Simulation summary

crystal	case	method	remark	result
Ga2O3 (amorphous)	O atom (neighbours Ga at 1.90 Å (which has 4 O), Ga at 1.91 Å (4 O), Ga at 1.96 Å (5 O); 2.48 Å from the defect) at an O vacancy (charge +2; the missing O was bonded to 3 Ga; nearest metals Ga at 2.3 Å, Ga at 2.4 Å, Ga at 2.7 Å, Ga at 3.0 Å and Ga at 3.3 Å)	r2SCAN ΔSCF	not checked against measurements; a learned potential made the glass; without the cell's charged background, about 0.2 eV higher per unit of positive charge	EB(O 1s) − ⟨EB(O 1s, defect-free film)⟩ 0.53 eV
amorphous In-Ga-Zn oxide (In:Ga:Zn = 2:1:2)	O atom (neighbours Ga at 1.82 Å (which has 4 O), Zn at 1.88 Å (4 O), In at 2.13 Å (6 O)), defect-free, quenched sample 2	LAK ΔSCF on r2SCAN geometries	not checked against measurements; a learned potential made the glass	EB(O 1s) − ⟨EB(O 1s, defect-free film)⟩ 0.34 eV
zinc-blende Si0.5Ge0.5	interstitial O atom neighboring a Ge vacancy defect, an ordered alloy, charge 0, atom: O with 2 Si at 1.69 Å, part of the defect	PBEsol ΔSCF on r2SCAN geometries	such values missed their lab check; one k-point can split like atoms by about 0.3 eV; less sure, as charge may have moved towards the hole	O 1s XPS chemical shift vs. interstitial O (q = 0) 0.81 eV
silanol-terminated SiO2 (α-cristobalite, (101) face) with 4.9 single ≡Si–OH sites per nm²	O atom (in a molecule with no bond to the surface; bonded to H and C; accepting an H bond from O, donating an H bond to O) of intact adsorbed 2,2,6,6-tetramethyl-3,5-heptanedione (enol), adsorbate coverage of 0.61 per nm²	r2SCAN ΔSCF on r2SCAN+rVV10 geometries	not checked against measurements	core-level O 1s binding-energy shift (relative to O bonded to H and C in gaseous Hthd) 0.74 eV; initial-state part of the O 1s shift (relative to O bonded to H and C in gaseous Hthd) 1.38 eV; final-state (screening) part of the O 1s shift (relative to O bonded to H and C in gaseous Hthd) -0.64 eV
low-density amorphous InGaZnO4 (5.24 g/cm³)	O atom (neighbours Ga at 1.83 Å (which has 4 O), Zn at 1.90 Å (3 O), In at 2.07 Å (6 O); 2.95 Å from the defect) at an O vacancy holding one H (charge -1; as H on metal; the missing O was bonded to 2 Ga and 2 Zn; nearest metals Ga at 1.8 Å, Zn at 2.5 Å, Ga at 2.9 Å, In at 3.3 Å and Zn at 3.5 Å)	HSE06 ΔSCF on r2SCAN geometries	not checked against measurements; a learned potential made the glass; it may ionize in a larger cell; metals trap two of the electrons, and in HSE06 such forms are almost never as stable as charge +1; includes a lasting rearrangement of the glass; without the cell's charged background, about 0.2 eV higher per unit of positive charge	EB(O 1s) − ⟨EB(O 1s, defect-free film)⟩ -0.55 eV
amorphous In-Ga-Zn oxide (In:Ga:Zn = 4:2:3)	O atom (of a hydroxyl; neighbours Zn at 1.97 Å (which has 4 O), In at 2.15 Å (5 O), Zn at 2.24 Å (4 O); H at 1.005 Å; 1.0 Å from the defect) at interstitial H (charge +1; as a hydroxyl; nearest metals Zn at 2.4 Å, In at 2.5 Å, Zn at 2.6 Å, In at 2.7 Å and Ga at 3.0 Å)	r2SCAN ΔSCF	a learned potential made the glass; without the cell's charged background, about 0.2 eV higher per unit of positive charge	EB(O 1s) − ⟨EB(O 1s, defect-free film)⟩ 1.54 eV
SiO2 on relaxed Si0.5Ge0.5(001)	O atom (bonded to 2 Si at 1.62 to 1.68 Å with an angle of 117°; 3.1 Å from the defect's centre; 0.4 Å into the amorphous SiO2 from the interface) at a Ge dangling bond (backed by two Si and one Ge) (charge 0; spin moment 1 μB; 1.4 Å into the Si0.5Ge0.5 from the interface) in a stack	r2SCAN ΔSCF on HSE06 geometries	atoms' shifts narrowly missed their lab check; one small model of the interface; the alloy is an ordered stand-in; the mean of any spin-split line	O 1s core-electron binding energy shift (ΔCEBE), zeroed at the interior average of the amorphous SiO2 film without the defect -1.38 eV
amorphous indium gallium zinc oxide with an atomic ratio of In:Ga:Zn = 1:3:2	O atom (neighbours Ga at 1.90 Å (which has 4 O), Ga at 2.04 Å (5 O), Zn at 2.05 Å (4 O); 2.38 Å from the defect) at an O vacancy (charge +2; the missing O was bonded to 2 In, 1 Ga and 1 Zn; nearest metals In at 2.1 Å, Ga at 2.2 Å, Zn at 2.5 Å, Zn at 3.6 Å and In at 3.6 Å)	LAK ΔSCF on r2SCAN geometries	not checked against measurements; a learned potential made the glass; without the cell's charged background, about 0.2 eV higher per unit of positive charge	EB(O 1s) − ⟨EB(O 1s, defect-free film)⟩ 0.16 eV
monoclinic ZrO2	Zr vacancy defect neighboring a substitutional F impurity at the O site, charge -3, on the O site with 3 Zr at 2.05 to 2.16 Å, atom: O with 3 Zr at 2.04 to 2.17 Å, 2.5 Å from the defect	PBEsol ΔSCF on r2SCAN geometries	such values missed their lab check	O 1s BE shift referenced to the same crystallographic site in the pristine host -1.19 eV; O 1s core-level binding energy shift relative to the average over O sites in the perfect crystal -0.96 eV
surface-hydroxylated (0001) α-Al2O3 (areal density of bridging OH = 15.3 nm⁻²)	O atom (in a molecule with no bond to the surface; bonded to H and C; accepting 2 H bonds from O, donating an H bond to O) of intact adsorbed EtOH, adsorbate coverage of 0.73 per nm²	PBEsol ΔSCF on r2SCAN+rVV10 geometries	not checked against measurements	core-level O 1s binding-energy shift (relative to O bonded to H and C in gaseous EtOH) -2.03 eV
model 2 of an amorphous SiO2 film on amorphous InGaZnO4	O atom (bonded to 2 Si at 1.63 to 1.64 Å with an angle of 116°; 2.7 Å into the amorphous SiO2 from the interface) in a stack	HSE06 ΔSCF	atoms' shifts narrowly missed their lab check; one small model of the interface; includes this model's interface dipole	O 1s CLS vs. mean BE inside a-InGaZnO4 1.58 eV
Ir(111), with a quarter layer of O in fcc hollows (2×2)	O atom (bonded to 3 Ir of the surface) of reacted N2O (split into N2 (on Ir) and O (on Ir)), coverage 0.98 per nm²	PBEsol ΔSCF on r2SCAN+rVV10 geometries	not checked against measurements; other products may be lower	BE(O 1s) + Φ(adsorbate-free surface) − BE(O 1s, O bonded to N in N2O gas) -5.89 eV
SiO2/Si0.75Ge0.25(110) stack with the Si0.75Ge0.25 coherently strained to silicon	O atom (bonded to 2 Si at 1.61 Å with an angle of 142°; 4.1 Å from the defect's centre; 3.6 Å into the amorphous SiO2 from the interface) at a Si dangling bond (backed by three O) (charge 0; spin moment 1 μB; 4.3 Å into the amorphous SiO2 from the interface) in a stack	r2SCAN ΔSCF on HSE06 geometries	atoms' shifts narrowly missed their lab check; one small model of the interface; the mean of any spin-split line	O 1s core-electron binding energy shift (ΔCEBE), zeroed at the interior average of the amorphous SiO2 film without the defect -0.15 eV
a-GaZnO (Ga:Zn = 5:1)	O atom (neighbours Ga at 1.86 Å (which has 5 O), Ga at 1.89 Å (5 O), Zn at 1.98 Å (5 O); 3.01 Å from the defect) at interstitial H (charge -1; as H on metal; nearest metals Ga at 1.6 Å, Ga at 2.4 Å, Ga at 2.9 Å, Ga at 3.0 Å and Zn at 3.1 Å)	LAK ΔSCF on r2SCAN geometries	not checked against measurements; a learned potential made the glass; usually not the lowest form at this charge; without the cell's charged background, about 0.2 eV higher per unit of positive charge	EB(O 1s) − ⟨EB(O 1s, defect-free film)⟩ -0.62 eV
monoclinic HfO2(010) between TiN(001) electrodes with 3.7 more O per nm²	O atom (bonded to 1 Ti at 1.77 Å and 1 Hf at 1.93 Å with an angle of 145°; 2.9 Å from the defect's centre; 1.8 Å into the monoclinic HfO2(010) from the electrode's outer plane) at Al on Hf's site (3.3 Å into the monoclinic HfO2(010) from the electrode's outer plane) in a stack	LAK ΔSCF on r2SCAN geometries	atoms' shifts narrowly missed their lab check; one small model of the interface	O 1s core-level shift (CLS) referenced to the same atom in the defect-free cell -0.71 eV
SiO2 on the polar faces of 4H-SiC	O atom (bonded to 2 Si at 1.59 to 1.63 Å with an angle of 127°; 1.6 Å from the defect's centre; 2.8 Å into the amorphous SiO2 from the interface at the Si face (0001) of 4H-SiC) at a Si dangling bond (backed by three O) (charge +1; 4.3 Å into the amorphous SiO2 from the interface at the Si face (0001) of 4H-SiC) in a stack	HSE06 ΔSCF	atoms' shifts narrowly missed their lab check; one small model of the interface	O 1s core-level shift (CLS) referenced to the same atom in the defect-free cell 1.56 eV